Simulation summary

O vacancy (V_O) in an MIM stack of amorphous Al2O3 with Ru(0001) electrodes, distance to the outermost electrode plane 2.1 Å, interface 1, neighbours: 2 Al, 1 Ru, sheet density 10.5×10¹³ cm⁻² by HSE06 (remark: one site in one model; run without spin; only its sign was checked against measurements) -> shift of the metal/oxide barrier for electrons (positive toward higher effective work function) -0.51 eV
O-for-N substitution in the TiN(001)/a-ZrO2/TiN(001) stack, site in the electrode's interface layer (interface 1), CN(Ti) = 5, 8.6×10¹³ cm⁻² by HSE06 (remark: one site in one model; the oxide holds a little charge at the Fermi level; only its sign was checked against measurements) -> shift of the metal/oxide barrier for electrons (positive toward higher effective work function) -0.07 eV
F_O in a-ZrO2 between platinum electrodes with (111) surfaces, distance to the outermost electrode plane 2.4 Å, interface 1, neighbours: 1 Pt, 3 Zr, sheet density 9.9×10¹³ cm⁻² by HSE06 (remark: one site in one model; includes a wider rearrangement of the stack; another form of the defect shifts it differently; run without spin; only its sign was checked against measurements) -> shift of the metal/oxide barrier for electrons (positive toward higher effective work function) -0.03 eV
interstitial H in a stack of amorphous HfO2 and amorphous SiO2 between TiN(001) electrodes with 1.7 more O per nm², 3.2 Å inside the electrode from interface 1 (with the amorphous HfO2), 8.6×10¹³ per cm² by HSE06 (remark: one site in one model; only its sign was checked against measurements) -> shift of the metal/oxide barrier for electrons (positive toward higher effective work function) -0.02 eV